Computed values

DFT-LDA predicts that ZrGeC2 (R3m) (remark: doubtful) has an effective mass of electrons of 0.41 mₑ.

GGA-PBEsol predicts that T2-Al2C2Mg has an effective mass of electrons of 0.36 mₑ.